Relaxed structures from a DFT study of Si on Y's site next to interstitial O in Y2O3 (Ia-3)

They can include metastable forms and reference structures, such as a clean host or a free molecule. Learned potentials proposed many of the starting structures, and made any amorphous part.

A periodic cell (O97SiY63, charge +1), relaxed in HSE06:
161
Lattice="0 -10.5872 -10.5872 10.5872 0 10.5872 -10.5872 -10.5872 0" pbc="T T T"
O -1.587 -11.861 -9.432
O -4.129 -14.279 -9.323
O -6.565 -17.045 -8.982
Y -7.944 -18.533 -7.941
Y -4.949 -15.883 -7.942
Y -2.645 -13.244 -7.943
Y -0.35 -10.59 -7.932
O -6.57 -14.727 -6.9
O -4.024 -11.763 -6.902
O 1.265 -9.438 -6.897
O -6.453 -19.592 -6.563
O -4.137 -17.489 -6.562
O -1.153 -12.199 -6.566
O -9.008 -17.156 -6.452
O -3.688 -14.616 -6.457
O -1.632 -9.308 -6.474
Y -5.293 -13.244 -5.641
Y -0.027 -7.94 -5.642
Y -2.65 -16.228 -5.293
Y -7.944 -15.544 -5.296
Y -2.655 -10.934 -5.307
Y 2.647 -10.255 -5.302
Y 0.002 -13.232 -4.953
Y -5.294 -18.531 -4.946
O -3.717 -9.285 -4.19
O -3.687 -19.89 -4.122
O -6.9 -17.157 -4.117
O -1.604 -14.608 -4.138
O 1.601 -11.859 -4.142
O -1.168 -17.487 -4.024
O -6.447 -14.283 -4.025
O -4.136 -12.185 -4.024
O 1.16 -8.979 -4.03
O -1.168 -6.879 -4.039
O -4.03 -17.033 -3.679
O -9.311 -14.722 -3.694
O 1.274 -14.724 -3.693
O -1.274 -11.75 -3.694
O 4.018 -9.433 -3.689
Y -7.952 -13.234 -2.664
Y 2.65 -13.227 -2.653
Y -4.938 -10.577 -2.659
Y 0.341 -10.586 -2.654
Y -2.65 -7.925 -2.684
Y -0.344 -5.295 -2.653
Y -2.652 -18.513 -2.63
Y -5.645 -15.883 -2.641
Y -0.346 -15.875 -2.649
Y -2.651 -13.238 -2.638
Y 5.633 -10.591 -2.644
Y 2.646 -7.95 -2.644
O -1.276 -20.008 -1.595
O 1.283 -17.035 -1.604
O -4.043 -14.725 -1.557
O 4.023 -11.751 -1.606
O -6.563 -11.74 -1.615
O -1.277 -9.412 -1.628
O 1.286 -6.434 -1.589
O -1.167 -14.277 -1.269
O -9.426 -12.187 -1.262
O 1.16 -12.192 -1.276
O -4.131 -8.97 -1.294
O 6.439 -9.012 -1.27
O -1.154 -3.69 -1.266
O -1.557 -17.126 -1.198
O -6.944 -14.606 -1.196
O 3.693 -14.613 -1.178
O -3.705 -11.857 -1.158
O 6.9 -11.87 -1.153
O 1.597 -9.315 -1.161
O 4.131 -6.886 -1.204
O -1.61 -6.563 -1.178
Y -5.353 -13.231 -0.387
Y -0.003 -7.936 -0.357
Y -0.001 -18.514 -0.35
Y 5.293 -13.241 -0.347
Y 2.651 -16.222 0.002
Y -2.637 -15.587 0.007
Y -7.942 -10.926 -0.001
Y 2.646 -10.932 -0.004
Y 7.945 -10.257 -0.002
Y -2.648 -10.238 -0.01
Y 2.651 -5.626 -0.016
Y -2.643 -4.952 0
Y -0.008 -13.233 0.342
Y 5.359 -7.965 0.333
Y -5.289 -7.938 0.343
Y 0.001 -2.656 0.344
O 7.1 -6.789 0.907
O 1.599 -14.613 1.161
O -1.597 -11.844 1.17
O -6.896 -9.321 1.158
O 3.687 -9.297 1.163
O -3.687 -6.561 1.158
O 1.626 -4.034 1.161
O 1.154 -17.485 1.272
O -4.047 -14.11 1.33
O -6.446 -12.199 1.257
O 4.131 -12.196 1.266
O -1.15 -8.962 1.261
O 9.433 -8.981 1.277
O 1.215 -6.901 1.268
O 5.533 -4.54 1.396
O -1.273 -14.72 1.61
O 1.274 -11.736 1.601
O 6.567 -9.463 1.628
O -4.019 -9.424 1.59
O -1.252 -4.144 1.608
O 1.293 -1.183 1.627
O 4.097 -6.415 1.849
Y 7.958 -7.915 2.537
Y 0.338 -15.882 2.643
Y 2.637 -13.236 2.648
Y -5.621 -10.589 2.643
Y -0.338 -10.566 2.634
Y 4.947 -10.609 2.645
Y -2.647 -7.935 2.645
Y 2.654 -2.636 2.604
Y 2.608 -8.009 2.672
Y 0.365 -5.304 2.652
Y -2.546 -13.202 2.766
Si 5.072 -5.478 2.787
O 4.174 -4.407 3.65
O -3.992 -11.686 3.706
O 1.275 -9.44 3.709
O -1.261 -6.446 3.689
O 6.038 -6.437 3.7
O 9.243 -6.446 3.681
O 1.146 -14.281 4.025
O 4.147 -8.988 4.023
O 1.235 -3.699 4.022
O -1.1 -12.139 4.053
O 3.684 -11.862 4.141
O -1.598 -9.3 4.134
O 1.607 -6.581 4.146
O 3.705 -1.338 4.118
O 7.053 -3.818 4.292
Y -0.012 -7.94 4.968
Y 5.372 -2.635 4.971
Y -2.63 -10.897 5.318
Y 2.643 -10.255 5.31
Y 7.928 -5.532 5.26
Y 2.623 -4.979 5.34
Y 5.222 -7.927 5.631
Y 0.013 -13.229 5.656
O 1.603 -11.85 6.461
O 3.664 -6.576 6.472
O 9.007 -4.029 6.47
O 4.13 -3.701 6.525
O 1.16 -8.986 6.577
O 6.454 -1.59 6.576
O 6.542 -6.441 6.774
O -1.268 -11.746 6.917
O 4.035 -9.397 6.883
Y 4.95 -5.29 7.932
Y 7.948 -2.647 7.947
Y 0.339 -10.583 7.955
Y 2.639 -7.943 7.966
O 6.568 -4.152 8.968
O 4.148 -6.893 9.312
O 1.6 -9.316 9.442

A periodic cell (O97SiY63, charge -1), relaxed in HSE06:
161
Lattice="0 -10.5872 -10.5872 10.5872 0 10.5872 -10.5872 -10.5872 0" pbc="T T T"
O -1.62 -11.861 -9.426
O -4.135 -14.274 -9.327
O -6.567 -17.034 -8.949
Y -7.945 -18.624 -8.057
Y -4.955 -15.853 -7.939
Y -2.647 -13.228 -7.938
Y -0.351 -10.598 -7.941
O -6.328 -20.057 -6.971
O -6.571 -14.697 -6.908
O -4.023 -11.729 -6.899
O 1.287 -9.44 -6.901
O -1.163 -12.185 -6.556
O -4.174 -17.293 -6.508
O -8.962 -17.174 -6.485
O -3.671 -14.551 -6.432
O -1.598 -9.309 -6.443
Y -5.295 -13.222 -5.637
Y 0.024 -7.945 -5.646
Y -2.633 -16.171 -5.257
Y -7.93 -15.561 -5.318
Y -2.647 -10.927 -5.29
Y 2.653 -10.35 -5.35
Y -5.103 -18.598 -4.958
Y 0.007 -13.229 -4.947
O -6.865 -17.199 -4.195
O -1.587 -14.587 -4.103
O 1.554 -11.836 -4.079
O -3.684 -9.308 -4.124
O -1.128 -17.45 -3.975
O -6.455 -14.3 -4.048
O -4.139 -12.186 -4.021
O 1.163 -8.999 -4.034
O -1.165 -6.902 -4.03
O -3.577 -19.908 -3.892
O 4.077 -9.457 -3.826
O -4 -17.083 -3.685
O -9.335 -14.739 -3.724
O 1.278 -14.706 -3.674
O -1.289 -11.732 -3.681
Y -5.649 -15.913 -2.678
Y -7.956 -13.249 -2.671
Y 2.663 -7.966 -2.702
Y -0.351 -5.299 -2.654
Y -2.611 -18.493 -2.555
Y -0.318 -15.861 -2.612
Y -2.652 -13.227 -2.635
Y 2.646 -13.22 -2.648
Y -4.948 -10.593 -2.642
Y 0.337 -10.586 -2.639
Y 5.658 -10.579 -2.625
Y -2.652 -7.939 -2.644
O -6.565 -11.765 -1.676
O -1.268 -20.021 -1.572
O 1.298 -17.041 -1.591
O -4.015 -14.764 -1.64
O 4.018 -11.728 -1.602
O -1.297 -9.447 -1.567
O 1.26 -6.489 -1.633
O -9.444 -12.224 -1.293
O 1.157 -12.192 -1.25
O 4.13 -6.936 -1.3
O -1.186 -3.703 -1.279
O -6.922 -14.664 -1.222
O -1.162 -14.256 -1.248
O -3.692 -11.861 -1.154
O 6.897 -11.86 -1.174
O 1.602 -9.321 -1.164
O -4.136 -8.984 -1.235
O 6.452 -8.98 -1.209
O -1.606 -6.575 -1.157
O -1.547 -17.129 -1.097
O 3.682 -14.595 -1.148
Y -5.346 -13.256 -0.367
Y 0.036 -18.557 -0.338
Y 5.293 -13.233 -0.349
Y -0.021 -7.956 -0.333
Y 2.653 -16.223 0.011
Y -2.649 -15.526 0.003
Y -7.916 -10.971 0.02
Y 2.644 -10.93 0.005
Y -2.687 -10.251 0.01
Y 7.941 -10.242 0.014
Y 2.629 -5.656 -0.025
Y -2.662 -4.975 0.011
Y -5.367 -7.948 0.334
Y -0.007 -2.659 0.336
Y -0.006 -13.217 0.365
Y 5.291 -7.938 0.354
O -7.132 -9.107 0.831
O -6.647 -12.426 1.102
O 1.547 -4.073 1.136
O 1.594 -14.608 1.157
O -4.14 -14.294 1.238
O -1.619 -11.833 1.163
O 3.696 -9.32 1.157
O -3.686 -6.627 1.213
O 6.907 -6.567 1.156
O 1.158 -17.486 1.275
O 4.133 -12.193 1.269
O -1.273 -8.982 1.319
O 9.434 -8.985 1.283
O 1.149 -6.941 1.264
O -1.294 -14.685 1.634
O 1.264 -11.737 1.616
O 6.569 -9.424 1.628
O 4.023 -6.443 1.574
O -1.299 -4.151 1.603
O 1.223 -1.165 1.604
O -4.301 -9.609 1.667
Y 0.35 -15.886 2.647
Y -2.706 -13.217 2.592
Y 4.95 -10.582 2.649
Y 2.663 -7.934 2.646
Y 7.946 -7.937 2.649
Y 0.33 -5.304 2.637
Y 5.633 -5.286 2.634
Y 2.65 -2.635 2.629
Y 2.644 -13.225 2.65
Y -0.336 -10.56 2.673
Y -2.675 -7.943 2.825
Si -4.884 -10.115 3.129
O -4.385 -11.66 3.438
O 1.344 -9.432 3.67
O -1.29 -6.453 3.741
O 9.322 -6.444 3.69
O 4.018 -4.201 3.682
O 1.143 -14.268 4.011
O -1.284 -12.164 4.016
O 4.166 -8.974 4.024
O 6.457 -6.877 4.023
O 1.093 -3.744 4.028
O 3.693 -11.851 4.131
O 1.632 -6.557 4.114
O 6.892 -3.97 4.112
O -3.917 -9.306 4.15
O -1.36 -9.314 4.222
O 3.415 -1.562 4.388
Y 5.198 -2.642 4.936
Y 0.072 -7.904 5.001
Y -2.652 -10.804 5.318
Y 2.665 -10.237 5.294
Y 7.936 -5.625 5.278
Y 2.638 -4.936 5.283
Y -0.035 -13.225 5.616
Y 5.293 -7.927 5.644
O 1.587 -11.865 6.417
O 8.973 -4.023 6.444
O 3.681 -6.566 6.454
O 6.446 -1.559 6.491
O 1.202 -8.984 6.566
O 4.141 -3.698 6.581
O -1.281 -11.746 6.898
O 4.046 -9.419 6.899
O 6.57 -6.443 6.898
Y 0.347 -10.596 7.936
Y 4.944 -5.286 7.935
Y 7.93 -2.643 7.914
Y 2.664 -7.965 7.973
O 6.557 -4.134 8.982
O 4.157 -6.858 9.315
O 1.552 -9.349 9.36

A periodic cell (O97SiY63, charge -3), relaxed in HSE06:
161
Lattice="0 -10.5872 -10.5872 10.5872 0 10.5872 -10.5872 -10.5872 0" pbc="T T T"
O -1.578 -11.902 -9.477
O -4.136 -14.295 -9.319
O -6.568 -17.047 -8.968
Y -0.312 -10.618 -8.005
Y -7.976 -18.529 -7.912
Y -4.95 -15.88 -7.947
Y -2.622 -13.26 -7.944
O -4.019 -11.877 -6.995
O -6.559 -14.701 -6.898
O 1.292 -9.48 -6.909
O -1.534 -9.392 -6.697
O -6.442 -19.566 -6.567
O -4.142 -17.494 -6.57
O -1.157 -12.178 -6.567
O -3.677 -14.641 -6.454
O -8.989 -17.151 -6.446
Y -5.252 -13.205 -5.657
Y -0.152 -8.087 -5.523
Y -2.648 -16.242 -5.296
Y -7.95 -15.543 -5.305
Y -2.569 -10.765 -5.298
Y 2.654 -10.235 -5.288
Y -5.296 -18.525 -4.95
Y -0.033 -13.239 -4.935
O -4.226 -9.044 -4.411
O -3.681 -19.901 -4.167
O 1.567 -11.825 -4.163
O -6.88 -17.135 -4.136
O -1.643 -14.66 -4.126
O -1.405 -9.343 -4.082
O 1.313 -8.92 -4.051
O -1.155 -17.484 -4.028
O -6.416 -14.261 -4.027
O -4.131 -12.075 -4.049
O -1.063 -6.695 -4.05
O -4.027 -17.039 -3.697
O -9.285 -14.699 -3.687
O 1.227 -14.682 -3.671
O 4.063 -9.418 -3.692
O -1.268 -11.939 -3.636
Y 0.147 -10.438 -2.809
Y -2.568 -7.977 -2.789
Y -2.645 -18.529 -2.668
Y -5.642 -15.879 -2.651
Y -7.907 -13.214 -2.667
Y -2.683 -13.238 -2.656
Y 5.639 -10.59 -2.665
Y -5.038 -10.522 -2.682
Y -0.36 -15.874 -2.633
Y 2.602 -13.193 -2.635
Y 2.662 -7.943 -2.639
Y -0.316 -5.265 -2.634
O -1.271 -20.006 -1.664
O 1.232 -17.023 -1.554
O -4.042 -14.753 -1.575
O -6.53 -11.797 -1.555
O 4.013 -11.717 -1.604
O 1.298 -6.432 -1.582
O -1.251 -9.434 -1.405
O -9.41 -12.21 -1.294
O -4.118 -8.997 -1.323
O 6.446 -8.971 -1.331
O 4.161 -6.89 -1.261
O -1.177 -3.671 -1.28
O -1.647 -17.157 -1.159
O -6.906 -14.618 -1.167
O 3.659 -14.598 -1.152
O -1.192 -14.296 -1.245
O 1.146 -12.188 -1.246
O 6.882 -11.858 -1.195
O 1.612 -9.286 -1.167
O -1.559 -6.574 -1.169
O -3.698 -11.873 -1.147
Y -0.01 -18.525 -0.351
Y 5.272 -13.24 -0.352
Y -5.288 -13.243 -0.335
Y 0.001 -7.942 -0.316
Y 7.966 -10.281 -0.076
Y 2.638 -16.219 0.007
Y -2.661 -15.556 0.026
Y -7.926 -10.935 -0.019
Y 2.615 -10.916 -0.012
Y -2.662 -10.252 0.005
Y 2.667 -5.649 0.005
Y -2.663 -4.969 -0.045
Y 0 -13.231 0.342
Y 5.298 -7.965 0.329
Y -5.29 -7.944 0.33
Y 0.018 -2.678 0.318
O 1.589 -14.614 1.189
O -1.607 -11.861 1.187
O -6.893 -9.324 1.155
O 3.695 -9.303 1.234
O 9.417 -9.029 1.19
O -3.689 -6.574 1.155
O 6.863 -6.591 1.207
O 1.623 -4.043 1.156
O 1.135 -17.495 1.292
O -4.15 -14.305 1.303
O -6.436 -12.199 1.286
O 4.122 -12.193 1.27
O -1.144 -8.965 1.339
O 1.203 -6.911 1.305
O 6.56 -9.508 1.407
O -1.287 -14.737 1.623
O 1.263 -11.738 1.618
O -4.028 -9.424 1.612
O 4.041 -6.455 1.619
O -1.253 -4.178 1.563
O 1.305 -1.2 1.558
Y -5.644 -10.584 2.646
Y 7.911 -8.081 2.62
Y 0.355 -5.294 2.648
Y 0.306 -15.933 2.696
Y -2.643 -13.246 2.656
Y 2.65 -13.213 2.651
Y -0.333 -10.577 2.661
Y 5.063 -10.591 2.659
Y -2.647 -7.942 2.65
Y 2.672 -7.901 2.694
Y 5.63 -5.316 2.69
Y 2.65 -2.655 2.651
O -4.016 -11.747 3.68
O 1.319 -9.41 3.695
O 9.223 -6.519 3.686
O -1.273 -6.449 3.682
O 4.023 -4.138 3.68
O 1.151 -14.278 4.03
O -1.156 -12.189 4.026
O 1.14 -3.68 4.003
O 3.724 -11.8 4.144
O 1.594 -6.543 4.139
O 6.885 -4.047 4.138
O 3.7 -1.275 4.128
O -1.592 -9.316 4.152
O 4.248 -8.826 4.238
O 6.278 -6.988 4.215
Si 5.892 -8.591 4.637
Y 0.012 -7.931 4.949
Y 5.284 -2.65 4.945
Y -2.638 -10.937 5.296
Y 2.639 -4.935 5.344
Y 2.673 -10.22 5.373
Y 7.928 -5.616 5.377
Y 0.005 -13.222 5.641
O 1.595 -11.858 6.43
O 8.992 -3.953 6.433
O 6.455 -1.597 6.541
O 1.102 -8.966 6.56
O 3.447 -6.402 6.649
O 4.131 -3.632 6.558
O -1.272 -11.727 6.908
O 6.789 -6.219 7.104
O 3.714 -9.701 7.18
Y 0.366 -10.573 7.935
Y 2.668 -7.928 7.934
Y 4.951 -5.358 7.893
Y 7.915 -2.666 7.929
O 6.538 -4.081 9.023
O 4.132 -6.907 9.36
O 1.551 -9.329 9.484

A periodic cell (O97SiY63, charge +1), relaxed in DD-r2SCAN (26.7% exact exchange):
161
Lattice="0 -10.5661 -10.5661 10.5661 0 10.5661 -10.5661 -10.5661 0" pbc="T T T"
O -1.585 -11.838 -9.412
O -4.121 -14.25 -9.303
O -6.552 -17.011 -8.962
Y -7.928 -18.496 -7.923
Y -4.941 -15.852 -7.925
Y -2.64 -13.218 -7.926
Y -0.348 -10.568 -7.916
O -6.557 -14.698 -6.884
O -4.017 -11.74 -6.886
O 1.261 -9.418 -6.882
O -1.151 -12.174 -6.552
O -6.44 -19.552 -6.548
O -4.129 -17.455 -6.547
O -1.632 -9.288 -6.459
O -8.99 -17.122 -6.437
O -3.681 -14.588 -6.443
Y -5.283 -13.218 -5.626
Y -0.027 -7.925 -5.628
Y -2.645 -16.195 -5.28
Y -7.928 -15.515 -5.283
Y -2.65 -10.911 -5.294
Y 2.641 -10.237 -5.29
Y -5.284 -18.494 -4.936
Y 0.001 -13.207 -4.943
O -3.71 -9.266 -4.181
O -3.68 -19.851 -4.111
O -6.887 -17.123 -4.107
O -1.602 -14.579 -4.127
O 1.597 -11.836 -4.132
O -1.166 -17.453 -4.013
O -6.435 -14.254 -4.014
O -4.129 -12.161 -4.014
O 1.157 -8.961 -4.021
O -1.167 -6.865 -4.031
O -4.022 -16.999 -3.669
O -9.292 -14.692 -3.684
O 1.272 -14.695 -3.685
O -1.272 -11.727 -3.684
O 4.009 -9.415 -3.679
Y -7.935 -13.207 -2.656
Y -4.932 -10.556 -2.651
Y -2.646 -7.908 -2.678
Y -2.648 -18.475 -2.621
Y -5.632 -15.852 -2.633
Y -0.344 -15.843 -2.64
Y -2.646 -13.212 -2.63
Y 2.644 -13.201 -2.647
Y 0.338 -10.566 -2.647
Y 5.62 -10.57 -2.637
Y 2.641 -7.934 -2.636
Y -0.341 -5.284 -2.646
O -1.274 -19.968 -1.589
O 1.28 -17.002 -1.599
O -6.549 -11.718 -1.608
O 4.015 -11.728 -1.602
O -1.275 -9.393 -1.623
O 1.283 -6.421 -1.583
O -4.035 -14.696 -1.549
O -1.166 -14.248 -1.263
O -9.407 -12.164 -1.256
O 1.158 -12.169 -1.272
O -4.123 -8.952 -1.29
O 6.426 -8.993 -1.264
O -1.151 -3.683 -1.262
O -1.557 -17.091 -1.191
O -6.93 -14.578 -1.19
O 3.685 -14.585 -1.176
O -3.699 -11.835 -1.152
O 1.593 -9.297 -1.157
O 4.122 -6.873 -1.201
O -1.607 -6.55 -1.175
O 6.886 -11.846 -1.149
Y -5.342 -13.208 -0.378
Y -0.003 -7.919 -0.353
Y -0.003 -18.477 -0.344
Y 5.283 -13.215 -0.344
Y 2.645 -16.189 0.003
Y -2.635 -15.557 0.012
Y -7.926 -10.903 0.002
Y 2.641 -10.909 -0.003
Y -2.643 -10.219 -0.008
Y 7.928 -10.237 0.001
Y 2.649 -5.614 -0.011
Y -2.637 -4.943 0.001
Y -0.008 -13.206 0.341
Y -5.279 -7.922 0.342
Y 5.344 -7.949 0.335
Y 0.002 -2.651 0.345
O 7.079 -6.771 0.913
O 1.595 -14.584 1.16
O -1.595 -11.82 1.169
O -6.882 -9.303 1.158
O 3.678 -9.279 1.162
O -3.679 -6.548 1.158
O 1.624 -4.027 1.163
O 1.153 -17.451 1.272
O -4.039 -14.086 1.334
O -6.431 -12.176 1.259
O 4.121 -12.173 1.264
O 9.411 -8.962 1.277
O -1.148 -8.944 1.26
O 1.212 -6.888 1.267
O 5.52 -4.531 1.393
O -1.271 -14.69 1.61
O 1.27 -11.713 1.6
O -4.012 -9.405 1.589
O 6.552 -9.444 1.628
O -1.249 -4.136 1.607
O 1.29 -1.182 1.626
O 4.091 -6.402 1.848
Y 7.936 -7.898 2.541
Y 0.336 -15.851 2.64
Y 2.631 -13.21 2.645
Y -5.607 -10.568 2.64
Y 4.938 -10.59 2.641
Y -0.336 -10.545 2.631
Y -2.642 -7.919 2.642
Y 0.361 -5.293 2.648
Y 2.652 -2.635 2.603
Y 2.602 -7.992 2.667
Y -2.541 -13.175 2.76
Si 5.062 -5.466 2.776
O 4.169 -4.4 3.636
O -3.984 -11.664 3.7
O 1.272 -9.421 3.704
O -1.258 -6.433 3.684
O 6.024 -6.42 3.688
O 9.226 -6.433 3.674
O 1.143 -14.253 4.018
O -1.097 -12.114 4.048
O 4.139 -8.969 4.014
O 1.233 -3.692 4.016
O 3.676 -11.838 4.135
O -1.596 -9.281 4.128
O 1.606 -6.567 4.138
O 3.698 -1.335 4.113
O 7.034 -3.815 4.277
Y -0.012 -7.924 4.962
Y 5.36 -2.632 4.961
Y 7.912 -5.521 5.248
Y -2.625 -10.875 5.31
Y 2.639 -10.236 5.302
Y 2.62 -4.97 5.329
Y 0.013 -13.202 5.645
Y 5.215 -7.909 5.615
O 1.6 -11.825 6.451
O 3.658 -6.563 6.459
O 8.988 -4.021 6.458
O 4.122 -3.694 6.511
O 1.158 -8.968 6.566
O 6.442 -1.589 6.563
O 6.529 -6.428 6.761
O -1.265 -11.723 6.905
O 4.028 -9.378 6.87
Y 0.337 -10.562 7.942
Y 4.942 -5.28 7.916
Y 7.932 -2.642 7.933
Y 2.635 -7.928 7.951
O 6.555 -4.145 8.952
O 4.14 -6.879 9.295
O 1.597 -9.298 9.426

A periodic cell (O97SiY63, charge -1), relaxed in DD-r2SCAN (26.7% exact exchange):
161
Lattice="0 -10.5661 -10.5661 10.5661 0 10.5661 -10.5661 -10.5661 0" pbc="T T T"
O -1.616 -11.836 -9.406
O -4.125 -14.244 -9.308
O -6.552 -16.998 -8.928
Y -7.926 -18.585 -8.034
Y -4.945 -15.819 -7.922
Y -2.64 -13.201 -7.922
Y -0.348 -10.575 -7.924
O -6.313 -20.021 -6.958
O -6.556 -14.665 -6.894
O -4.015 -11.705 -6.884
O 1.284 -9.42 -6.887
O -4.165 -17.261 -6.495
O -8.942 -17.14 -6.472
O -1.161 -12.159 -6.542
O -3.662 -14.522 -6.418
O -1.595 -9.289 -6.43
Y -5.284 -13.195 -5.623
Y 0.023 -7.927 -5.632
Y -7.913 -15.531 -5.307
Y -2.642 -10.902 -5.279
Y 2.647 -10.328 -5.339
Y -2.628 -16.137 -5.245
Y -5.096 -18.562 -4.952
Y 0.008 -13.2 -4.938
O -6.849 -17.166 -4.188
O -1.583 -14.557 -4.093
O 1.551 -11.81 -4.069
O -3.676 -9.289 -4.115
O -1.126 -17.415 -3.967
O -6.441 -14.271 -4.039
O -4.13 -12.161 -4.012
O 1.161 -8.98 -4.026
O -1.163 -6.887 -4.022
O -3.57 -19.867 -3.885
O 4.069 -9.438 -3.816
O -3.992 -17.048 -3.677
O -9.315 -14.709 -3.717
O 1.276 -14.675 -3.666
O -1.286 -11.708 -3.673
Y -5.634 -15.88 -2.672
Y -7.94 -13.221 -2.665
Y 2.658 -7.95 -2.695
Y -2.605 -18.454 -2.55
Y -0.314 -15.828 -2.605
Y -2.646 -13.199 -2.629
Y 2.642 -13.191 -2.643
Y -4.94 -10.57 -2.636
Y 0.334 -10.564 -2.632
Y 5.645 -10.556 -2.62
Y -2.646 -7.922 -2.638
Y -0.348 -5.287 -2.648
O -6.553 -11.74 -1.672
O -1.265 -19.98 -1.569
O 1.297 -17.007 -1.587
O -4.007 -14.733 -1.635
O 4.011 -11.703 -1.597
O -1.295 -9.427 -1.563
O 1.258 -6.476 -1.629
O -9.424 -12.2 -1.291
O 4.122 -6.921 -1.296
O -1.184 -3.694 -1.276
O -6.907 -14.633 -1.218
O -1.159 -14.225 -1.244
O 1.156 -12.166 -1.247
O 6.884 -11.835 -1.171
O 1.599 -9.3 -1.161
O -4.128 -8.964 -1.232
O 6.439 -8.96 -1.207
O -1.602 -6.56 -1.155
O -1.542 -17.093 -1.093
O 3.675 -14.565 -1.145
O -3.684 -11.836 -1.15
Y -5.334 -13.227 -0.363
Y 0.038 -18.519 -0.334
Y 5.283 -13.205 -0.346
Y -0.021 -7.939 -0.329
Y 2.65 -16.188 0.013
Y -2.642 -15.495 0.004
Y -7.9 -10.944 0.021
Y 2.639 -10.905 0.006
Y -2.685 -10.23 0.014
Y 7.926 -10.222 0.014
Y 2.624 -5.642 -0.024
Y -2.656 -4.966 0.012
Y -5.353 -7.931 0.335
Y -0.006 -2.652 0.335
Y -0.007 -13.189 0.364
Y 5.281 -7.92 0.352
O -7.117 -9.085 0.83
O -6.626 -12.39 1.107
O 1.547 -4.063 1.135
O 1.592 -14.577 1.156
O -4.132 -14.264 1.236
O -1.616 -11.806 1.163
O 3.688 -9.3 1.156
O -3.676 -6.614 1.212
O 6.894 -6.553 1.154
O 1.157 -17.45 1.274
O 4.126 -12.168 1.267
O -1.271 -8.961 1.317
O 9.416 -8.965 1.281
O 1.147 -6.926 1.262
O -1.291 -14.654 1.632
O 1.262 -11.712 1.614
O 6.556 -9.404 1.624
O 4.016 -6.429 1.572
O -1.295 -4.141 1.601
O 1.221 -1.162 1.601
O -4.294 -9.59 1.67
Y 0.347 -15.853 2.641
Y -2.704 -13.185 2.589
Y 2.639 -13.198 2.646
Y 4.942 -10.56 2.644
Y 2.66 -7.916 2.642
Y 7.93 -7.92 2.645
Y 0.328 -5.293 2.633
Y 5.621 -5.274 2.629
Y 2.645 -2.629 2.625
Y -0.332 -10.537 2.669
Y -2.671 -7.93 2.821
Si -4.876 -10.096 3.123
O -4.378 -11.634 3.43
O 1.34 -9.411 3.664
O -1.286 -6.439 3.733
O 9.304 -6.431 3.683
O 4.011 -4.192 3.674
O 1.142 -14.239 4.004
O -1.281 -12.139 4.008
O 4.158 -8.954 4.017
O 6.444 -6.863 4.015
O 1.092 -3.733 4.02
O 3.686 -11.825 4.123
O -3.915 -9.292 4.14
O 1.63 -6.541 4.107
O 6.878 -3.961 4.105
O -1.361 -9.293 4.214
O 3.408 -1.558 4.382
Y 5.19 -2.635 4.927
Y 0.072 -7.886 4.993
Y -2.648 -10.78 5.307
Y 2.66 -10.217 5.286
Y 7.921 -5.61 5.269
Y 2.634 -4.926 5.274
Y -0.035 -13.198 5.603
Y 5.284 -7.909 5.632
O 1.584 -11.841 6.404
O 3.673 -6.551 6.443
O 8.956 -4.015 6.432
O 6.432 -1.555 6.478
O 1.2 -8.965 6.555
O 4.134 -3.689 6.568
O -1.279 -11.721 6.884
O 4.039 -9.399 6.886
O 6.557 -6.429 6.885
Y 0.344 -10.574 7.92
Y 4.937 -5.274 7.921
Y 7.913 -2.637 7.899
Y 2.661 -7.949 7.96
O 6.544 -4.124 8.965
O 1.551 -9.332 9.343
O 4.15 -6.844 9.299
